Simulation summary

We ran PBE0 on Si3Ge5 [P-43m] (remark: doubtful: it includes the strain energy of another functional's geometry) and found that its energy of mixing from Ge and Si in the Fd-3m structure is 15.51 meV/atom.

When Si3Ge [P-4m2] is calculated with PBEsol (remark: doubtful), the energy of mixing from Ge and Si in the Fd-3m structure is 8.378 meV/atom.

When ordered Si₀.₁₂₅Ge₀.₈₇₅ [P-43m, cubic] is calculated with Tersoff (force field), the energy of mixing from Ge and Si in the Fd-3m structure is 3.595 meV/atom.